| Crystal | Space group | System | Functional | Remark | Result |
|---|---|---|---|---|---|
| α-quartz SiO2 | P3221 | P–O defect pair (P(Si)–O(i)), N↑ − N↓ equivalent to 0 μB at q = +1 and 1 μB at q = 0, higher-lying local minimum at q = 0 | HISS | a lower electronic state was found; one vibration describes it poorly; from an extrapolated curve; such values missed their lab check | Huang–Rhys factor in charge state 0, starting from the geometry of charge state +1 130 |
| wurtzite ZnO | P63mc | Te on O's site, net spin 0 μB at charge +6 and 1 μB at charge +5 | HSE06 | the same atoms are lower as another defect; it has rearranged away from the named sites; one charge is never the lowest (negative U); an unsure charge correction; one vibration describes it poorly; such values missed their lab check | Huang–Rhys factor in charge state +6, starting from the geometry of charge state +5 120; effective phonon frequency ħΩ for charge state +6 in the +6/+5 configuration coordinate diagram 18 meV; effective phonon frequency ħΩ for charge state +5 in the +6/+5 configuration coordinate diagram 20 meV |
| monoclinic HfO2 | - | Si–vacancy defect pair (SiHf–VO), O site, CN = 3 (Hf), d_avg = 2.08 Å, M = 0 μB (q = 0), 1 μB (q = -1) | HISS | one vibration describes it poorly; such values missed their lab check | Huang–Rhys factor in charge state 0, starting from the geometry of charge state -1 23; effective phonon frequency ħΩ for charge state 0 in the 0/-1 configuration coordinate diagram 50 meV; Huang–Rhys factor in charge state -1, starting from the geometry of charge state 0 57; effective phonon frequency ħΩ for charge state -1 in the 0/-1 configuration coordinate diagram 26 meV |